Formula & Theory & Remark & Thermochemical threshold energy at 0 K [eV] \\
\hline
gas-phase ion-pair formation e⁻ + SiCpCl3 → SiCl3⁻ + Cp⁺ + e⁻ & r2SCAN-D4//ωB97X-D3(BJ) & not checked against measurements & 8.40 \\
the gas-phase dissociative electron attachment e⁻ + BMe2(SMe) → BMe(SMe) + CH3⁻ & CCSD(T)//ωB97X-D3(BJ) & not checked against measurements & 4.25 \\